DFT results

With PET-OMat-S+D3(BJ) (machine-learned potential), we obtain for perfluoronaphthalene (C10F8) (under 0.5 GPa) a lowest optical phonon at the zone centre (negative if imaginary) of 12.61 cm⁻¹. Calculations on Ge2OF2 (P42/nmc) with r2SCAN (remark: doubtful: it relaxed to a cell whose proportions differ from the given one's by over 8%) yield an energy of formation of -1.7 eV per atom.